Computed values

We ran B3PW91 on orthorhombic Si2GeSn (Pmm2, #25) (+1.5% (001) biaxial strain) and found that its calculated smallest direct gap is 1.356 eV.
We ran PET-OMat-S (machine-learned potential) on hexagonal Ba2SrI6 (P-62m, #189) (+1.6% [11-20] uniaxial strain) and found that its volume is 41.8 Å³/atom.
We ran MS2 on cubic Cs2SiH6 (Fm-3m, #225) (+1% [001] uniaxial strain) and found that its energy relative to the unstrained cell is -0.028 meV/atom and its uniaxial stress, positive in tension is 0.208 GPa.
We ran SevenNet-0 (machine-learned potential) on orthorhombic K2CdSi (Cmcm, #63) and found that its formation energy is -0.01 eV/atom.
We ran DFT (r2SCAN) on PbSi5 (Fmm2) and found that its longest distance from Pb to its first shell of neighbours is 2.694 Å.
When RhPtAl2 (Fm-3m) (on the lattice of RhNiAl2) is calculated with HSE12s, the calculated band gap is 0.00 eV.
We ran DFT (r2SCAN) on tetragonal Tl2HCl (P4/mmm, #123) and found that its bulk modulus is 22 GPa.
We ran B1WC on SnS2 (Fd-3m) (at 3 GPa) and found that its calculated smallest direct gap is 2.222 eV. Experiment gives SnS2 (CdI2 type (C6), P-3m1) at ambient pressure a smallest direct gap of 2.88 eV (direct transition, optical absorption).
We ran DFT (PBEsol) on Co5CuTi6 (Cmmm) and found that its longitudinal speed of sound in a polycrystal is 5.860 km/s, its transverse speed of sound in a polycrystal is 2.623 km/s and its elastic Debye temperature is 375.6 K.
We ran EAM (force field) on tetragonal WCo2Pt (I4/mmm, #139) (pressure: 5 GPa) (remark: doubtful) and found that its volume is 13.1 Å³/atom.
When VGe2 (I4/mmm) is calculated with AM05, the density of states within about 0.2 eV of the Fermi level is 0.427 states/eV per atom and the mean Fermi velocity is 4.874 10⁵ m/s.
When orthorhombic Co4CO (Fdd2, #43) is calculated with DFT (PBEsol), the formation energy is -0.05 eV/atom.